{"formula": "Bi1 S4 Ta1", "sg": "Cm", "xc": "r²SCAN", "computed E_gap [eV]": 0.00}
{"formula": "ordered Ge₀.₃Si₀.₇", "sg": "R3m", "case": "Ge-site Al (site 2 of 3), substituted fraction x = 1/9", "xc": "PBE", "a-axis lattice constant [Å]": 3.931, "unit-cell parameter c [Å]": 48.28, "average distance from the impurity site to the 4 nearest atoms [Å]": 2.444, "change in average atomic volume [%]": 0.449}
{"formula": "NiP", "sg": "Pbca", "case": "(010) surface, 10.3 Å film", "xc": "WC", "remark": "doubtful: it includes the strain energy of another functional's geometry", "surface energy σ [J/m^2]": 1.22}
{"formula": "CuPt-ordered GaAlAs2", "sg": "R3m", "case": "(11-20) surface, 10.2 Å film", "xc": "PBE+D3(BJ)", "remark": "doubtful: it includes the strain energy of another functional's geometry", "surface energy σ [J/m^2]": 0.88}
{"formula": "ordered InSe₀.₇₅S₀.₂₅", "sg": "P3m1", "case": "neutral S monovacancy, 32-atom cell, μ_i = μ_i(pure element)", "xc": "PET-OMAD-S+D3(BJ) (machine-learned potential)", "formation enthalpy [eV]": 2.72}
{"formula": "Cd1 Fe1 O2", "sg": "R3̄m", "case": "neutral Cd-on-Fe antisite, 28-atom cell, μ_i = μ_i(pure element)", "xc": "PBE", "formation enthalpy [eV]": -0.43}
{"formula": "Ir1 O4 Ti1", "sg": "Cmmm", "xc": "revPBE", "density of states N(E) averaged over approximately E_F ± 0.2 eV [states/eV per atom]": 0.365}
{"formula": "delta-MoN", "sg": "P63mc", "case": "neutral C interstitial, 32-atom cell", "xc": "revPBE", "density of states N(E) averaged over approximately E_F ± 0.4 eV [states/eV per atom]": 0.419}